DFT results

r²SCAN+U run on corundum-type Co₄Nb₂O₉, 600 K finished: 50% thermal conductivity accumulation frequency = 69 cm^-1, 90% thermal conductivity accumulation frequency = 189 cm^-1
DFT-r2SCAN run on NaNbS2 (P63/mmc), at 600 K finished: 50% thermal conductivity accumulation frequency = 102 cm^-1, 90% thermal conductivity accumulation frequency = 169 cm^-1